DFT results

## GaAs (F-43m), substitutional Ge on the As site at the Ga core of the Lomer edge dislocation, Burgers vector 1/2⟨110⟩, line along ⟨110⟩, glide plane (001), core structure: 5/7 ring, one defect per 16.0 Å of line
r²SCAN results
remark: the crystal between the cell's cores is strongly sheared
shortest interatomic distance to Ge at the core in charge state -1: 2.48 Å
net atomic charge of Ge at the dislocation core from Löwdin population analysis, charge state -1: -0.11 e
distance of the lowest-energy site from the dislocation core centre, charge state -1: 2.7 Å
ΔV/V (Voronoi) of its most favorable site in the clean core (q = -1): 23.7 %

## reactant complex of the gas-phase abstraction Rh(Me-amd)(CO)2 + F → Rh(CH3NC(CH3)NCH2)(CO)2 + HF, doublet; Me-amd: N,N'-dimethylacetamidinate
ωB97X-D3(BJ) results
ΔS with respect to the free reactants at 298 K and 1 bar: -118.9 J/(mol K)
length of the additional Rh-F bond between the two reactants: 1.97 Å
Mayer bond order of the extra rhodium–fluorine bond connecting the two reactant fragments: 0.67
Hirshfeld partial charge summed over the first reactant's atoms: 0.40 e
total spin population on the atoms of the first reactant: 0.97